According to LDA, Ta3NbNi4 (I4mm) (remark: doubtful: it includes the strain energy of another functional's geometry) has an E_form of -0.21 eV per atom.